Computed values

## BaF2 bulk (Fm-3m), etch reaction BaF2(s) + 2 NH3(g) → BaF2(NH3)2(g)
rev-vdW-DF2//r2SCAN+rVV10 results
remark: only r2SCAN+rVV10 has a lab check's verdict
overall reaction energy per atom removed: 2.42 eV

## the aqueous cleavage of the Si-N bond of Si(NH2)2-NH in the ring Si(NH2)2NH(SiH2NH) (a cluster model of silicon nitride) by water (helped by H3PO4), 3 further explicit waters, etchant at 1 mol/L, associative path
LC-ωPBE-D3(BJ)/SMD//B3LYP-D4 results
remark: this method missed its lab check; the change with temperature is unreliable; ωB97M-V's Si-N barriers are far below those from measured etch rates
log10 of the Eyring rate per bond in s⁻¹ (80 °C, 1 mol/L of etchant): 10.9
log10 of the Eyring rate per bond in s⁻¹ (160 °C, 1 mol/L of etchant): 9.3

## rhombohedral BaTiO3 (R3m), interstitial Ta
HSE06 results
remark: the guest may have taken a host atom's site; this charge state isn't settled
distance from the Ta atom to its nearest neighbour, O (charge +5): 1.87 Å
distance from the Ta atom to its nearest neighbour, O (charge +4): 1.90 Å
distance from the Ta atom to its nearest neighbour, O (charge +3): 1.89 Å

## amorphous In-Ga-Zn oxide (In:Ga:Zn = 2:1:2), O atom (bonded to 2 In, 1 Ga and 1 Zn; 3.25 Å from the defect) at interstitial H (charge -1; as H on metal; nearest metals Zn at 1.6 Å, In at 1.9 Å, Ga at 3.4 Å, Zn at 3.5 Å and Zn at 3.5 Å)
HSE06 on r2SCAN geometries results
remark: such values missed their lab check; a learned potential made the glass; usually not the lowest form at this charge
quadrupole coupling C_Q of ¹⁷O: -2.09 MHz

## the aqueous cleavage of the Si-O bond of SiF3-OSiF3 (a cluster model of SiO2) by OH⁻, 3 further explicit waters, etchant at 1 mol/L, associative path
PBE0-D3(BJ)/SMD//B3LYP-D4 results
remark: this method missed its lab check
Gibbs energy barrier at 25 °C (largest rise from the reactants or any minimum reached first): 43.7 kJ/mol
log10 of the Eyring rate per bond in s⁻¹ (25 °C, 1 mol/L of etchant): 5.1

## Cl substituting for Al at the coincidence interface of IrAl(110) with Ta-terminated WC-type TaN(0001), one solute atom per 1.14 nm², matched at 9:16 surface cells, rotated by 5.9°, TaN strained by -0.4% and -4.2%
PBEsol results
remark: not checked against measurements; an idealized interface, with no sites tried inside the TaN
segregation energy from a substitutional site in bulk IrAl (negative if bound) (most stable site): -1.74 eV

## rhombohedral Bi2Se3 (R-3m), interstitial Li, with the pure elements as reservoirs
rev-vdW-DF2 with HSE06 band edges results
remark: a lower state may be missing; not checked against measurements
formation energy with Fermi level in mid gap: -1.76 eV
most stable charge with Fermi level in mid gap: 1 e

## the gas-phase addition MoO2Br2 + HBr → MoO(OH)Br3
r2SCAN-D4//ωB97X-D3(BJ) results
remark: not checked against measurements
reaction enthalpy at 298 K: -2.4 kJ/mol

## TiAl3 (I4/mmm), Be migration by the vacancy mechanism, on Al's site, paired with a vacancy of Al
r²SCAN results
remark: this method missed its lab check
activation energy of diffusion at a fixed vacancy concentration: 1.14 eV

## InGaZnO4 (amorphous, quench rate = 3 K/ps), O atom (neighbours Ga at 1.77 Å (which has 4 O), In at 2.01 Å (5 O)), sample 7, generated by quenching, no defect introduced, smeared by 1 eV, energy axis anchored to the peak position measured for ZnO
r2SCAN with a full core hole results
remark: not checked against measurements; a learned potential made the glass
peak cross-section of the O K-edge absorption (1st of 2 peaks): 0.92 Mb
peak cross-section of the O K-edge absorption (2nd of 2 peaks): 0.64 Mb

## OsAl (#221), phosphorus at an interstitial site, lowest-energy site, P coordinated by 2 Al and 4 Os
r²SCAN results
shortest P-Al distance: 2.14 Å
shortest P-Os distance: 2.20 Å
distance of P from the nearest ideal Al site: 1.50 Å

## amorphous In-Ga mixed oxide with a molar In-to-Ga ratio of 2:1, O atom (bonded to 3 In and 1 Ga; 2.93 Å from the defect) at interstitial H (charge +1; as a hydroxyl; nearest metals In at 2.5 Å, In at 2.5 Å, In at 2.8 Å, In at 3.0 Å and In at 3.1 Å)
r²SCAN results
remark: such values missed their lab check; a learned potential made the glass
quadrupole coupling C_Q of ¹⁷O: 1.99 MHz
field-gradient asymmetry η: 0.23

## an extra Ge atom in porous organosilicate glass (SiCOH) with two methyl groups to three Si, charge +2, mean over cells' lowest sites
r²SCAN results
remark: the glass is a bond-switching model
Bader charge of Ge: 1.33 e
net spin moment: 0.0 μB

## hydroxylated monoclinic HfO2(001), with 7.6 bridging OH per nm², etch step *Hf + *OH + HF(g) + NH3(g) → *Hf-F + H2O(g) + NH3(g) (HF turning OH into H2O, with NH3 as the proton's relay), 1.06 nm² cell
RPBE//r2SCAN+rVV10 results
remark: not checked against measurements; the product is barely a minimum
reaction energy (from the separated reactants to the adsorbed products, before desorption): -0.76 eV

## SiHCl3(ads) → SiCl3(ads) + H(ads) on MoSi2(112) (tetragonal, Si termination, F precoverage 14.5 nm⁻²), lateral cell area: 1.24 nm²
harmonic transition-state theory on optB88-vdW//rev-vdW-DF2 results
remark: the same calculation in rev-vdW-DF2 missed its lab check on clean surfaces' barriers; the layer has a lower arrangement that the search missed; the surface itself rearranges; the layer rearranges into a higher form than its reference, and a lower one may exist; may include a further rebuilding of the surface; may be too fast, as any rise to the separated fragments isn't counted
log10 of the reaction probability per collision from the gas (300 °C, if the layer doesn't block it): -13.4

## amorphous In-Ga mixed oxide with a molar In-to-Ga ratio of 1:5, O atom (bonded to 1 In and 2 Ga at 1.81 to 2.44 Å), non-defective cell, melt-quench realization 5
LAK on r2SCAN geometries results
remark: such values missed their lab check; a learned potential made the glass
quadrupole coupling C_Q of ¹⁷O: 6.40 MHz